* ScSbO₄ (Cmmm, no. 65): LDA calculated lowest direct band-gap energy E_dir 1.274 eV
* Ni₂PtHf (P4/mmm, no. 123): LDA calculated electronic band gap 0.0 eV
* PbCuCs₂F₆ (Fm3̄m, no. 225): r²SCAN (remark: doubtful: the result may have an error that comes from the set-up or the analysis) min. optical phonon freq. at Γ (imag. as negative) -1029 cm-1
* AlZn₂Cd₃ (Cmmm, no. 65): HSE03 calculated electronic band gap 0.0 eV
* Sr2MgB2O6 (C2/m): r²SCAN+D3(BJ)-ATM E_form -3.1 eV/atom
* FeRhNi (I4mm): LDA (VWN) calculated electronic band gap 0.0 eV
* ordered Ni₂Ge₀.₅Si₀.₅ (P4/mmm, no. 123): r²SCAN mean density of states in a window of roughly ±0.2 eV centred on E_F 0.367 states/eV per atom
* Cs3KH3Br (Pmmm): GGA-PBEsol E_form -0.6 eV/atom
* OsTlOCl4 (C2/m): HSE calculated electronic band gap 0.0 eV
* Ge₂Si (P3̄m1, no. 164), -1.5% isotropic strain within the (0001) plane: MS2 strain-induced change in total energy 6.600 meV/atom, average in-plane normal stress (+ tensile, − compressive) -3.216 GPa
* NbTaPbO₆ (Cm, no. 8): r²SCAN CBM effective mass 1.17 mₑ
* In3GaSb4 (I-42m): GGA-PBEsol second-order elastic constant C44 29.64 GPa, VRH Poisson's ratio 0.282, theoretical Vickers hardness (H_v, empirical model) 3.441 GPa, longitudinal wave speed c_L in a polycrystal 3.640 km/s, aggregate shear-wave velocity V_S 2.005 km/s, Debye temperature from elastic constants 207.4 K